compound; space group; case; functional; remark; result
bare AlN(10-10); -; "Cl atom (in Cl3Si; bonded to Si, and to Al of the surface; Cl-Si 2.14 Å, Cl-surface Al 2.42 Å) of the adsorbed product of the step Si2Cl6 → SiCl3* + SiCl3* (SiCl3 = trichlorosilyl), coverage 1.08 per nm²"; r2SCAN on r2SCAN+rVV10 geometries; the product may have lower forms; "net Bader charge of the chlorine atom in the ground state -0.80 e; Cl Bader charge (core-hole state, incl. hole charge) -0.08 e; Bader electron gain ΔN of the adsorbate in response to core ionization (overestimates the transferred charge) 0.18"
GaAs (F-43m) with Tl on 3.12% of the Ga sites (6.9×10²⁰ cm⁻³); -; periodic array of neutral dopants, at the undoped r2SCAN lattice, no spin-orbit coupling; TASK on r2SCAN geometries; the same calculation in HSE06 missed its lab check; calculated dopant-induced band-gap change ΔEg between host-derived band edges -0.065 eV
hexagonal TaN (tantalum nitride); P-6m2, hexagonal; Fe diffusion via vacancies, on the N sublattice, in a pair with one N vacancy; PBEsol on r2SCAN geometries; "not checked against measurements; a lower path may be missing; activation energies built on it missed their lab check"; "migration barrier within the (001) plane 3.89 eV; upper bound on the barrier to 3D long-range migration, Em 6.07 eV; highest saddle-point energy for solute jumps, relative to the most stable solute–vacancy pair 2.52 eV"
the aqueous cleavage of the Si-O bond of Si(OSiH3)(CH3)2-OSiH3 (a cluster model of a low-k organosilicate) by H3PO4 with H3O⁺; -; 3 further explicit waters, etchant at 1 mol/L, its parts already together, associative path; ωB97M-V/SMD//B3LYP-D4; this method missed its lab check; "gas-phase electronic component of the free-energy barrier at 25 °C 16.6 kJ mol⁻¹; continuum solvation contribution to ΔG‡ at 25 °C -1.6 kJ mol⁻¹; ZPE contribution to ΔG‡ at 25 °C 6.6 kJ mol⁻¹; ΔH_therm contribution to ΔG‡(25 °C) 0.4 kJ mol⁻¹; −TΔ‡S (25 °C) 58.9 kJ mol⁻¹"
α-cristobalite SiO2(101) with 4.9 single silanols per nm²; -; "band of the Si-O stretch of O bonded to Hf and Si (mixed with the Hf-O stretch of O bonded to Hf and Si; one mode per cell) at the reacting site after the step O-HfCl3* + H2O2 → O-HfCl2(OOH)* + HCl (earlier: HfCl4 binds at O-H and loses Cl as HCl), 1.6 nm² cell"; r2SCAN+rVV10; the product may have lower forms; "mean length of the bonds involved in the stretch 1.620 Å; bond-projected interatomic force constant in Cartesian coordinates 24.0 eV/Å²; contrib. of named motion to band 55 %"
monoclinic hafnium oxide; P2₁/c, monoclinic; complex formed by substitutional Ti on the Hf site and substitutional Si on the Hf site, charge -1, spin 1/2, about C1 symmetry, nucleus: Ti with 7 O at 2.01 to 2.33 Å and 1 Si at 2.83 Å, part of the defect and with the most spin; r2SCAN on HSE06 geometries; "transition-metal guests' couplings missed their lab check; much of the isotropic part may be the PAW potential's error; the orbital term is left out, and may be large; in a test radical the isotropic part was over 25% off the all-electron value"; isotropic hyperfine parameter a for ⁴⁷Ti 25.6 MHz
clean β-Si₃N₄(0001) surface; -; Cl atom (bonded to Cl) of intact adsorbed Cl2, surface concentration Γ = 0.67 nm⁻²; HSE06 ΔSCF on r2SCAN+rVV10 geometries; "its lab check passed, but had no case like this; the surface is metastable, as it has a lower form; at best metastable, as a reacted form is lower; less sure, as electrons probably drifted into a level that the hole pulls down"; Cl 2p3/2 core-level binding energy (CLBE, from the surface's pre-adsorption vacuum level, aligned to one measured peak) 204.47 eV
an O vacancy near the interface of amorphous ZrO2 on amorphous SiO2; -; 4.0 Å into the amorphous ZrO2 from interface 2, at a site bonded to 3 Zr; HSE06; "one site in one model; the glass itself may hold the carrier; this method missed its lab check"; "defect level (0/-1) above EV of a-ZrO₂ 4.77 eV; EC − Et (0/-1, a-ZrO₂) 0.29 eV; defect level (0/-1) above EV of a-SiO₂ 5.30 eV; EC − Et (0/-1, a-SiO₂) 2.17 eV"
cubic Rh (rhodium); Fm-3m, cubic; free-standing (110) nanofilm (thickness 1.21 nm), thickness: 9 atomic layers, adsorbate: F (ordered, top side only), coverage: 9.8 atoms/nm²; r2SCAN; "this method missed its lab check on elements' work functions; magnetic here, unlike the bulk, perhaps spuriously"; average work function of the top and bottom surfaces 5.90 eV
a-In–Ga–Zn–O with cation ratio In:Ga:Zn = 1:2:1; -; O atom (bonded to 2 In and 2 Ga at 1.83 to 2.59 Å), melt-quench model no. 5, without defects; HSE06 on r2SCAN geometries; "such values missed their lab check; a learned potential made the glass"; ¹⁷O quadrupole coupling C_Q (eQV_zz/h) 3.44 MHz
bare Ti(0001); -; "O atom (in CHO2; bonded to C, and to 3 Ti of the surface; one of 2 alike) of reacted HCOOH (split into CHO2 (on Ti) and H (on Ti)), coverage 0.84 per nm²"; r2SCAN+rVV10; other products may be lower; "d(O–C) 1.42 Å; min. O-Ti bond length (to surface) 1.99 Å; longest adsorbate–surface O–Ti bond 2.20 Å; height above the topmost non-hydrogen atom of the adsorbate-free surface 1.3 Å"
α-Al2O3; R-3c; Li on Al's site, charge -1, spin 1/2, about C1 symmetry, nucleus: Al with 6 O at 1.83 to 1.97 Å, 1.87 Å from the atom with the most spin; HSE06; -; "e²qQ/h of ²⁷Al -2.26 MHz; EFG asymmetry parameter η 0.24; spin-up minus spin-down electron count in the atom's Voronoi cell -0.007 electrons; site-projected net spin of s character (PAW sphere) -0.003 electrons; p contribution to the site's PAW-sphere spin magnetisation -0.005 electrons; Nd↑ − Nd↓ in the atom's PAW sphere -0.001 electrons"
acetylacetone (enol) adsorbed on fluorinated monoclinic ZrO2(001), with 7.5 bridging F per nm²; -; non-dissociative adsorption, θ = 0.93 nm⁻²; RPBE-D3//r2SCAN+rVV10; not checked against measurements; binding energy to the surface (negative if bound) -1.07 eV
Co/Si-terminated CoSi₂(110) with one outermost Co atom replaced by Sb; -; Sb displaced from the lattice site after relaxation; r2SCAN+rVV10 on rescaled rev-vdW-DF2 geometries; the same calculation in rev-vdW-DF2 missed its lab check on pure metals; "substitutional formation energy E_f (μ_Sb from gaseous SbH₃ minus 3/2 H₂, μ_Co from ferromagnetic solid Co) -1.21 eV; segregation energy relative to the equivalent site 3.8 Å below the surface (negative if this site is favored) -3.73 eV"
otherwise passivated Si(001)-(2×1):Cl surface; -; reaction F* + H* → HF(g) (recombinative desorption) at the two atoms of one dimer (Ge-F and Ge-H), 2.36 nm² supercell; r2SCAN+rVV10; -; "TS bond length of the new F-H bond 1.22 Å; TS bond length of the scissile Ge-H bond 1.83 Å; TS bond length of the scissile Ge-F bond 1.99 Å; lower bound on the magnitude of the TS imaginary frequency 1090 cm^-1"
non-crystalline Ga-Zn oxide of metal composition Ga:Zn = 1:5; -; "Zn atom (bonded to 4 O; 3.85 Å from the defect) (the higher in shift of 2 such) at an O vacancy (charge 0; the missing O was bonded to 4 Zn; nearest metals Zn at 1.3 Å, Zn at 1.7 Å, Zn at 1.8 Å, Zn at 2.9 Å and Zn at 3.5 Å)"; r2SCAN; "not checked against measurements; a learned potential made the glass; with the core hole its sign may differ"; "Zn 1s XPS binding energy shift (initial-state approximation) referenced to the mean of all Zn sites in the defect-free film -0.06 eV; initial-state Zn 1s core-level binding energy shift relative to the same atom in the defect-free structure 0.06 eV"